DFT results

formula, space group, case, method, result
orthorhombic BCNi₂, Pmma, 1/1 superlattice, rSCAN, theoretical band gap 0.00 eV
AlInGa2Sb4, Pc, 2 + 2 superlattice, PET-OMat-S (machine-learned potential), formation energy -0.12 eV/atom
TaS2, -, "sheet, two layers, turned 180°, S over a hollow", LDA, D(E) averaged from about 0.2 eV below to about 0.2 eV above EF 0.745 states/eV per atom
Au2CuPdIn3Sn, Pmm2, 1 + 1 superlattice, PBE, crystal density 10.43 g/cm3; mean nearest-neighbor separation 2.795 Å; a-axis length 3.614 Å; lattice parameter b 4.274 Å; c-axis lattice parameter 10.59 Å; mean interatomic distance between copper and its 9 nearest neighbouring atoms 2.825 Å